With r2SCAN, we obtain for Sn$_{3}$Ni$_{12}$As (space group #123) a D(E$_{F}$) of 0.35 per eV per atom.
With r2SCAN, we obtain for Ni3Zn5 (space group I4/mmm) a D(E$_{F}$) of 0.35 per eV per atom.
Calculations on VYb$_{2}$GdO$_{6}$ (space group #12) with r2SCAN+U yield a D(E$_{F}$) of 1.05 per eV per atom.
With r2SCAN, we obtain for PtPdSb$_{4}$ (space group #14) a D(E$_{F}$) of 0.20 per eV per atom.